Calculated properties

| Compound | Space group | Theory | Density of states within about 0.4 eV of the Fermi level [states/eV per atom] |
|---|---|---|---|
| Sc8B15C | P-6m2, hexagonal | DFT-PBEsol | 0.290 |